Computed values

tetragonal Au2FeNi (space group P4/mmm) / DFT-PBE (remark: not the ground state) / atomic volume: 14.9 Å³ per atom
tetragonal O6Pb2SnTi (space group P4mm) / SevenNet-l3i5 (machine-learned potential) / atomic volume: 13.8 Å³ per atom
trigonal lanthanum yttriate (space group P-3m1), biaxially strained by +1.2% in the (0001) plane / MACE-MPA-0 (machine-learned potential) / atomic volume: 15.3 Å³ per atom
zincblende gallium(III) antimonide (space group F-43m), +1.6% [001] uniaxial strain / DFT-r2SCAN / atomic volume: 29.1 Å³ per atom
orthorhombic HfO8Ti2V (space group Cmm2), biaxially strained by +0.5% in the (100) plane / PET-OMat-S (machine-learned potential) / atomic volume: 11.2 Å³ per atom
rhombohedral BiGe2SbTe5 (space group R3m) / rev-vdW-DF2 / atomic volume: 31.2 Å³ per atom
W2TiIrO8 (space group Cmm2) / PET-OMat-S (machine-learned potential) (remark: doubtful: it relaxed to a cell whose proportions differ from the given one's by over 8%) / atomic volume: 11.6 Å³ per atom
triclinic Ge3N8SiZn4 (space group P1) / DFT-r2SCAN / atomic volume: 11.7 Å³ per atom